Calculated properties

a photodiode's simulation (drift-diffusion, with HSE06's gap and AMSET on r²SCAN's bands) gives MgCd2S3 (Cmc2_1) a photodiode bandwidth of 7.21 GHz, a bandwidth-efficiency product of 7.21 GHz, a saturation current density of 295.3 A/cm² and a quantum efficiency at 248 nm of 100 %.
a photodiode's simulation (drift-diffusion, with HSE06's gap and AMSET on r²SCAN's bands) predicts that ordered Cd0.5Zn0.5Al2O4 (F-43m) (wavelength: 213, thickness: 1000, diameter: 30, bias: 2, gap: HSE06, bands: semilocal) has a photodiode bandwidth of 27.57 GHz, a quantum efficiency at 213 nm of 100 %, a bandwidth-efficiency product of 27.57 GHz and a saturation current density of 3891.4 A/cm².
a photodiode's simulation (drift-diffusion, with HSE06's gap and carriers and r²SCAN+rVV10's spectrum) gives ScInTe3 (Cmc21) a photodiode bandwidth of 16.92 GHz, a bandwidth-efficiency product of 7.28 GHz, a saturation current density of 6836.7 A/cm² and a quantum efficiency at 850 nm of 43 %.
a photodiode's simulation (drift-diffusion, with HSE06's gap and AMSET on r²SCAN's bands) gives Ba2PN3 (Cmce) (wavelength: 248, thickness: 2000, diameter: 50, bias: 3, gap: HSE06, bands: semilocal) a photodiode bandwidth of 0.86 GHz, a quantum efficiency at 248 nm of 100 %, a bandwidth-efficiency product of 0.86 GHz and a saturation current density of 78.3 A/cm².